DFT results

DyAu2Al2 (P4/nmm) was studied in PBEsol+U, where its D(E) averaged from about 0.2 eV below to about 0.2 eV above EF equals 1.239 states/eV per atom, its degree of spin polarisation around EF equals -67.01 % and its highest spin magnetic moment among all atomic sites equals 4.362 Bohr magnetons.

A Vac_Cd^× center (next to 2 S and 2 Se) in Cd2Zn4S5Se (Cm) (36-atom cell, μi = μi(pure element)) was studied in r2SCAN, where its energy of formation equals 3.26 eV.

Bi substituting for Te in RbK2TeH (P4/mmm) (1 in 8) was studied in r2SCAN, where its substitutional energy equals 2.79 eV.

BaPdZn2 (R3m) was studied in PBEsol, where its incompressibility equals 52 GPa.

A Vac_Zr^× center in ZrNi2Cu (I4/mmm) (cell size N_atoms = 32) was studied in r2SCAN, where its average outward movement of the atoms coordinating the defect site equals -0.103 Å and its maximum host-atom displacement Δr_max equals 0.114 Å.

Within PBEsol, a film, in (110) orientation, of magnesium metagermanate (MgGeO3) (~8 Å thick) is found to have an IP of 6.24 eV.

Within HSE06, a Vac_Hf^× center in HfTa2MoC4 (I-4m2) (cell size N_atoms = 32) is found to have a D(E) averaged from about 0.4 eV below to about 0.4 eV above EF of 0.189 states/eV per atom.

The (100) face of Au2In (Cmc21) (8.8 Å slab) was studied in r2SCAN-L (remark: doubtful: it includes the strain energy of another functional's geometry), where its γ_surf equals 0.50 J m-2.

ordered Ba2.5Ca0.5Mg2 (P4/mmm) was studied in HSE06, where its D(E) averaged from about 0.4 eV below to about 0.4 eV above EF equals 0.857 states/eV per atom.

The (100) face of TiSi2-type RuAl2 (5.9 Å slab) was studied in SevenNet-l3i5 (machine-learned potential), where its γ_surf equals 1.94 J m-2.

An Au_In center (site 1 of 2) in monoclinic indium vanadate (C2/m) (substituted fraction x = 1/4) was studied in LDA, where its total spin moment per cell equals 2.001 Bohr magnetons and its highest spin magnetic moment among all atomic sites equals 0.842 Bohr magnetons.

Within HSE06, an O_i^× center in RbAgPtF6 (P312) (cell size N_atoms = 27) is found to have a theoretical max. energy gap near EF of 3.674 eV and a theoretical HOMO-LUMO gap of 3.674 eV.

A C_i^× center in Mg3ZrPt2 (Pmc21) (24-atom cell, μi = μi(pure element)) was studied in optB88-vdW (remark: doubtful: it includes the strain energy of another functional's geometry), where its energy of formation equals 1.00 eV.

The (10-10) surface of RuRh (P-3m1) (9.3 Å film) was studied in MACE-MPA-0 (machine-learned potential), where its γ_surf equals 2.53 J m-2.

The (11-20) surface of Sr2PdAl (R3m) (4.4 Å film) was studied in HSE03, where its theoretical VBM–CBM gap equals 0.00 eV.

Within HSE06, the (100) face of MgPb4S4Se (Imm2) (8.1 Å slab) (remark: doubtful: it includes the strain energy of another functional's geometry) is found to have a γ_surf of 0.33 J m-2.

A film, in (0001) orientation, of gadolinium oxide (Gd2O3) (~12 Å thick, outermost O replaced by S) was studied in LAK, where its net magnetization equals 2.80 μ_B/atom.

Within r2SCAN, ScNbAs (Fmmm) is found to have a D(E) averaged from about 0.4 eV below to about 0.4 eV above EF of 0.633 states/eV per atom.

Within optB88-vdW, I substituting for Te in ScPd5Te (P4/mmm) (1 in 4) is found to have a D(E) averaged from about 0.4 eV below to about 0.4 eV above EF of 0.427 states/eV per atom.

Within PBEsol, a neutral Ga-on-Sb antisite (next to 3 Al and 1 Ga) in GaAl2Sb3 (P2) (24-atom cell, from the pure elements) is found to have an energy of formation of 1.60 eV.

Within HISS, SrAg2Te2 (C2/c) is found to have a theoretical VBM–CBM gap of 2.12 eV.

A neutral Au vacancy in K2AuAgO4 (Amm2) (32-atom cell) was studied in DD-RSH-CAM (remark: doubtful), where its theoretical max. energy gap near EF equals 2.108 eV.

Within HSE06, an Al_Nb^× center (site 3 of 3) in Nb3CrAl2C2 (P3m1) (cell size N_atoms = 32) is found to have a D(E) averaged from about 0.4 eV below to about 0.4 eV above EF of 0.294 states/eV per atom.

Within r2SCAN+D3(BJ)-ATM, a Pt_Au center (site 2 of 2) in gold (Au) (C2/m) (substituted fraction x = 1/27) (remark: doubtful: it includes the strain energy of another functional's geometry) is found to have a substitutional energy of 0.09 eV.